DFT results

We ran r2SCAN on Eu2IIr2 (P-6m2) and found that its Wulff shape elongation is 1, its flatness of the minimum-surface-energy crystal shape is 2.66, its fractional area of the dominant set of symmetry-equivalent faces on the Wulff polyhedron is 47 %, its weighted surface energy γ̄ (Wulff shape) is 0.66 J/m², its E_form (5 nm NP) is -0.827 eV atom⁻¹ and its sphericity of the Wulff shape is 0.81. We ran r2SCAN on rhombohedral NdOF (R-3m) and found that its Wulff shape elongation is 1, its flatness of the minimum-surface-energy crystal shape is 1.55, its fractional area of the dominant set of symmetry-equivalent faces on the Wulff polyhedron is 57 %, its weighted surface energy γ̄ (Wulff shape) is 0.68 J/m², its E_form (5 nm NP) is -4.019 eV atom⁻¹ and its sphericity of the Wulff shape is 0.82. We ran r2SCAN on CeSF (P4/nmm) and found that its Wulff shape elongation is 1, its flatness of the minimum-surface-energy crystal shape is 1.21, its weighted surface energy γ̄ (Wulff shape) is 0.70 J/m² and its E_form (5 nm NP) is -3.253 eV atom⁻¹. When Cd2EuP2 (P-3m1) is calculated with r2SCAN, the Wulff shape elongation is 1, the flatness of the minimum-surface-energy crystal shape is 1.1, the fractional area of the dominant set of symmetry-equivalent faces on the Wulff polyhedron is 82 %, the weighted surface energy γ̄ (Wulff shape) is 0.55 J/m², the E_form (5 nm NP) is -0.645 eV atom⁻¹ and the sphericity of the Wulff shape is 0.84. When EuO (Fm-3m) is calculated with r2SCAN, the Wulff shape elongation is 1, the flatness of the minimum-surface-energy crystal shape is 1, the weighted surface energy γ̄ (Wulff shape) is 0.68 J/m² and the E_form (5 nm NP) is -2.930 eV atom⁻¹. When B2KO6Ta (R-3) is calculated with r2SCAN, the Wulff shape elongation is 1.